Computed values

reaction GeHI₃(g) → GeHI₂(g) + I(g)
functional: B2GP-PLYP-D3(BJ)//ωB97X-D3(BJ)
remark: not checked against measurements
ΔE_diss(0 K): 2.56 eV